First-principles data

NH2 adsorbed on β-Si3N4(0001) with 6.0 NH2 and 6.0 NH per nm², molecular adsorption, coverage 0.67 nm⁻²
functional: ωB97M-V//r²SCAN+rVV10
remark: not checked against measurements
energy of adsorption, negative when adsorption is favorable: -0.26 eV

HCl on AlN(0001) where each top Al atom carries either NH2 (three in four) or NH3 (one in four), molecular adsorption, coverage 1.00 nm⁻²
functional: RPBE-D3//r²SCAN+rVV10
remark: not checked against measurements; the slab has an unscreened polarization field; at best metastable, as a reacted form is lower in r2SCAN+rVV10
energy of adsorption, negative when adsorption is favorable: -0.15 eV

benzene adsorbed on Ir(111), with a quarter layer of O in fcc hollows (2×2), molecular adsorption, coverage 0.98 nm⁻²
functional: r²SCAN+rVV10
remark: not checked against measurements; a bond of the surface opens
energy of adsorption, negative when adsorption is favorable: -1.77 eV

O3/a-SiO2 (2.1 OSiMe3 nm⁻², 2.1 OH nm⁻²), molecular adsorption, coverage 0.69 nm⁻²
functional: r²SCAN+rVV10 in VASP
remark: not checked against measurements; one small patch, and a learned potential made the glass; the surface is metastable, as it has a lower form; at best metastable, as a reacted form is lower in r2SCAN+rVV10
energy of adsorption, negative when adsorption is favorable: -0.33 eV

SiH4 adsorbed on hydroxylated monoclinic ZrO2(-111), with 2.3 terminal OH, 2.3 bridging OH and 2.3 H2O per nm², molecular adsorption, coverage 0.75 nm⁻²
functional: r²SCAN+rVV10
remark: not checked against measurements
energy of adsorption, negative when adsorption is favorable: -0.38 eV

Cu(iPr-amd) adsorbed on Cu(111), iPr-amd: N,N'-diisopropylacetamidinate
functional: rev-vdW-DF2
remark: this method missed its lab check
Ead (negative = bound): -2.94 eV
reaction energy to form it from solid copper and gaseous CH4, NH3 and H2: 6.64 eV

W(CO)6 adsorbed on bare Si(100), with buckled dimers (p(2×2)), coverage 0.85 per nm², intact
functional: RPBE-D3//r²SCAN+rVV10
remark: the same calculation in r2SCAN+rVV10 missed its lab check; at best metastable, as a reacted form is lower in r2SCAN+rVV10
energy of adsorption, negative when adsorption is favorable: -0.13 eV

iPrOH adsorbed on bare CoSi2(111), ending in a Si-Co-Si trilayer, molecular adsorption, coverage 0.91 nm⁻²
functional: r²SCAN+rVV10
remark: not checked against measurements
energy of adsorption, negative when adsorption is favorable: -0.98 eV

SiH2(NHtBu)2 adsorbed on hydroxylated monoclinic HfO2(-111), with 2.3 terminal OH and 2.3 bridging OH per nm², molecular adsorption, coverage 0.76 nm⁻²
functional: r²SCAN+rVV10
remark: not checked against measurements
energy of adsorption, negative when adsorption is favorable: -1.73 eV

adsorbed AlCl3 on bare Ru(0001), molecular adsorption, coverage 0.99 nm⁻²
functional: rev-vdW-DF2
remark: the same calculation in r2SCAN+rVV10 missed its lab check; counts from the monomer, though the vapour can be largely dimers; at best metastable, as a reacted form is lower in r2SCAN+rVV10
energy of adsorption, negative when adsorption is favorable: -2.34 eV

Zn(C2H5)2 on Zn-precovered Mo(110) (14.3 Zn/nm²), in-plane cell area 1.12 nm²
functional: RPBE//rev-vdW-DF2
remark: the same calculation in rev-vdW-DF2 missed its lab check on clean surfaces
Ead (negative = bound): 0.39 eV

SiI4 adsorbed on Si-terminated ZrSi2(021) (axes c < a < b)
functional: RPBE//rev-vdW-DF2
remark: the same calculation in rev-vdW-DF2 missed its lab check; some starts fell apart, so it may be short-lived
Ead (negative = bound): 0.05 eV
formation energy (gas-phase references: HI, SiH4, H2): -2.27 eV